An O atom (bonded to C; O-C 1.15 Å) of intact adsorbed Cr(CO)6 on hydroxylated (-111) face of monoclinic-phase HfO2 bearing 2.3 terminal and 2.3 bridging OH groups per square nanometer (areal coverage of 0.76 per square nanometer) was studied in r2SCAN ΔSCF on r2SCAN+rVV10 geometries (remark: its lab check passed, but had no case like this; a bond of the surface opens), where its E_B(O 1s) (adsorbate-free surface E_vac = 0, calibrated to one experimental line) equals 538.03 eV, its O 1s BE shift from the substrate signal equals 2.83 eV, its initial-state contribution to the O 1s core-level shift relative to the substrate peak equals 2.07 eV and its screening component of the substrate-referenced oxygen 1s binding-energy shift equals 0.76 eV.

Within PBEsol ΔSCF on r2SCAN+rVV10 geometries, a surface O atom (bonded to H and Al, and to Hf of the adsorbate; level with the adsorbate-free surface's top heavy atom; one of 2 alike) beside intact adsorbed HfCl4 on (0001) face of alpha-phase Al2O3, hydroxylated to 5.1 terminally bound and 5.1 bridge-bonded OH per nm² (areal coverage of 0.73 per square nanometer) (remark: its lab check passed, but had no case like this; a bond of the surface opens) is found to have an E_B(O 1s) (adsorbate-free surface E_vac = 0, calibrated to one experimental line) of 538.35 eV and an O 1s BE shift from the substrate signal of 1.84 eV.

Within PBEsol ΔSCF on r2SCAN+rVV10 geometries, a surface O atom (bonded to Si, and to Sb of the adsorbate; 0.4 Å below the adsorbate-free surface's top heavy atom) beside the adsorbed product of the step O-H* + SbCl3 → O-SbCl2* + HCl on α-cristobalite SiO2(101) with 4.9 single silanols per nm² (coverage 0.61 per nm²) (remark: its lab check passed, but had no case like this; the product may have lower forms; less sure, as electrons probably drifted into a level that the hole pulls down) is found to have an E_B(O 1s) (adsorbate-free surface E_vac = 0, calibrated to one experimental line) of 537.09 eV and an O 1s BE shift from the substrate signal of -0.85 eV.